Computed values

formula & case & theory & remark & Bader net atomic charge of the reacting Ru at the saddle point [e] & Bader net atomic charge of the reacting C at the saddle point [e] & Bader net atomic charge of the reacting H at the saddle point [e] \\
\hline
clean (0001) facet of Ru & reaction Ru(tmm)(CO)3 → C7H5O3Ru* + H* (by C-H scission; Ru(tmm)(CO)3 = tricarbonyl(trimethylenemethane)ruthenium) at a full inhibitor layer of HCOOH (bound by HCOOH → CHO2* + ½ H2; 7.6 per nm²), less one molecule per cell,, 1.57 nm² cell & r2SCAN+rVV10 & an unconfirmed saddle; the inhibitors move aside, over an unknown barrier & 0.15 & -0.38 & -0.03 \\